Formula & Symmetry & Case & Functional & Remark & Result \\
\hline
lead-doped Hf$_{0.5}$Zr$_{0.5}$O$_{2}$ in the polar Pca2_1 phase, Pb on 3.12% of cation sites with compensating V_O on 1.56% of O sites & - & fully relaxed, single Zr$_{16}$Hf$_{15}$PbO$_{63}$ SQS & PBEsol & not checked against measurements & mean optical permittivity 5.41 \\
amorphous InGaZnO$_{4}$ & - & Zn atom (bonded to 4 O; 2.67 Å from the defect) at an O vacancy (charge +2; the missing O was bonded to 2 In and 1 Zn; nearest metals Zn at 2.0 Å, In at 2.1 Å, In at 2.3 Å, Zn at 2.7 Å and Zn at 3.1 Å) & LAK on r2SCAN geometries & such values missed their lab check; a learned potential made the glass & quadrupole coupling C_Q of ⁶⁷Zn 21.7 MHz \\
an adlayer of PhEt on Mo(321) & - & 1.11 nm² cell, PhEt: ethylbenzene & rev-vdW-DF2 & - & work function (0.9 per nm²) 3.82 eV; mean Bader charge per adsorbate (0.9 per nm²) -1.07 e; work function (1.8 per nm²) 3.34 eV; mean Bader charge per adsorbate (1.8 per nm²) -1.10 e; work function (2.7 per nm²) 3.18 eV; mean Bader charge per adsorbate (2.7 per nm²) -0.77 e \\
Si(111):H with one H on every atop site & - & band of the bend of SiH bonded to three Si (8 modes per cell) at the reacting site before the step Si-H* + MoO2Cl2 → Si-MoO2Cl* + HCl, supercell cross-section 1.2 nm² & PBEsol & - & harmonic wavenumber (intensity-weighted mean) 591 cm-1 \\
elementary step SiI$_{2}$OH* + * → SiIOH* + I* on tetragonal MoSi$_{2}$(112) with Si termination & - & - & RPBE//rev-vdW-DF2 & - & activation barrier from the adsorbed reactant 0.12 eV \\
gaseous OsH3⁺ & - & triplet, cation of: osmium trihydride & r2SCAN-D4//ωB97X-D3(BJ) & the singlet is spin-contaminated, so the true gap is probably about twice this & electronic energy of the singlet relative to the triplet 0.30 eV \\
gas-phase ligand exchange Pt(acac)2 + AlCl3 → Pt(acac)Cl + Al(acac)Cl2 & - & acac: acetylacetonate & PBE0-D3(BJ)//ωB97X-D3(BJ) & not checked against measurements & activation enthalpy at 298 K (from separated reactants, singlet path) 17.4 kJ/mol \\
amorphous SiO$_{2}$ surface bearing 4.1 OH groups per nm² & - & full inhibitor layer of phenylphosphonic acid (bound by PhPO3H2 + OH* → PC6H6O3* + H2O), 1.45 nm² supercell, coverage of 3.4 molecules/nm² & ωB97M-V//r2SCAN+rVV10 & r2SCAN+rVV10 missed its lab check on layers' densities and losses; one patch of a glass that a learned potential made; the slab has a lower form & mean reaction energy per molecule -0.86 eV; reaction energy of putting back the most weakly held molecule -0.67 eV \\
Cu(111) surface carrying 6.1 adsorbed iodine atoms per nm², with no termination before adsorption & - & reaction I(g) → I(surface), 0.66 nm^2 surface supercell & rev-vdW-DF2//r2SCAN+rVV10 & r2SCAN+rVV10 missed its lab check & mean reaction energy (from zero up to this coverage) -2.84 eV \\
amorphous Si3N4 with 4.3 F and 4.3 NH per nm² & - & HfCl4 adsorbed, 1.16 nm² cell & rev-vdW-DF2//r2SCAN+rVV10 & not checked against measurements; one patch of a glass that a learned potential made; the slab has a lower form & molecular adsorption energy (negative if bound) -0.80 eV \\
gaseous AlHBr & - & name: bromohydridoaluminium & binary-encounter-Bethe (BEB) theory on Hartree-Fock orbitals with an ωB97M-V threshold & not checked against measurements & electron-impact ionization rate coefficient (Maxwellian electrons, kT = 2 eV) 5e-16 m³/s; electron-impact ionization rate coefficient (Maxwellian electrons, kT = 3 eV) 3.2e-15 m³/s; electron-impact ionization rate coefficient (Maxwellian electrons, kT = 5 eV) 1.7e-14 m³/s; electron-impact ionization rate coefficient (Maxwellian electrons, kT = 10 eV) 7.2e-14 m³/s \\
reaction ScBr$_{3}$* → ScBr$_{2}$* + Br* on Al$_{3}$Sc(111) & - & - & non-spin-polarized r2SCAN+rVV10//rev-vdW-DF2 in VASP & the same calculation in rev-vdW-DF2 missed its lab check; these minima needn't be the lowest & forward barrier from the local minimum just before the transition state 0.823 eV; reverse barrier from the local minimum just after the transition state 0.101 eV \\
extra H atom at an interstitial site near the amorphous Al$_{2}$O$_{3}$/amorphous In$_{3}$GaZn$_{2}$O$_{8}$ interface & - & 3.2 Å into the amorphous Al$_{2}$O$_{3}$ from interface 1, bonded to 1 O in charge +1 and to 2 Al + 1 Zn in charge -1, E$_{F}$ at the VBM of amorphous In$_{3}$GaZn$_{2}$O$_{8}$, vs. H$_{2}$ molecules & HISS & one site in one model; not checked against measurements & formation energy (charge +1) -3.39 eV; formation energy (charge 0) 2.58 eV \\
MoP & P$\bar{6}$m2, #187 & WC prototype, [2$\bar{1}$$\bar{1}$0] tensile loading, all other stresses zero & r²SCAN & - & distance between the Mo-P neighbours that the load stretches most (at 0% tensile strain) 2.453 Å; distance between the Mo-P neighbours that the load stretches most (at 1% tensile strain) 2.459 Å; distance between the Mo-P neighbours that the load stretches most (at 2.5% tensile strain) 2.467 Å; distance between the Mo-P neighbours that the load stretches most (at 5% tensile strain) 2.481 Å; distance between the Mo-P neighbours that the load stretches most (at 7.5% tensile strain) 2.496 Å; distance between the Mo-P neighbours that the load stretches most (at 10% tensile strain) 2.511 Å \\
single Cu interstitial in amorphous SiOₓ, x = 1.5 & - & E$_{F}$ at midgap & PBEsol on r2SCAN geometries & not checked against measurements; the glass is a bond-switching model & most stable charge state 1 e \\
amorphous 1:1:2 indium-gallium-zinc oxide & - & In atom (neighbours O at 2.14, 2.22, 2.27, 2.37 and 2.45 Å; H at 1.81 Å; nearest metal Zn at 3.09 Å; 1.81 Å from the defect) at an O vacancy holding one H (charge -1; as H on metal; the missing O was bonded to 2 In and 2 Zn; nearest metals Zn at 1.6 Å, In at 1.9 Å, Zn at 2.3 Å, In at 2.8 Å and Zn at 3.5 Å) & LAK on r2SCAN geometries & such values missed their lab check, which had only other elements; a learned potential made the glass; metals trap two of the electrons, and in HSE06 such forms are almost never as stable as charge +1 & quadrupole coupling C_Q of ¹¹⁵In -321 MHz; field-gradient asymmetry η 0.83 \\